Computed values

crystal  symmetry  theory  imaginary part of the interband dielectric function at 3 eV  imaginary part of the interband dielectric function at 5 eV
Pd2RhTe6  P-31m  r²SCAN+rVV10  10  3.9